Calculated properties

Task: estimate the r2SCAN, for the best-conducting or the mean polarisation result for Nb3N4 in P63/m (remark: above a zero of ε1 at 1.23 eV that is too damped to count).
Answer: lowest plasmon resonance energy (max-conductivity or avg. polarization) 13.93 eV

Q: What does r2SCAN give for SrNbN2 in R-3m?
A: The enthalpy of formation is -1.15 eV per atom.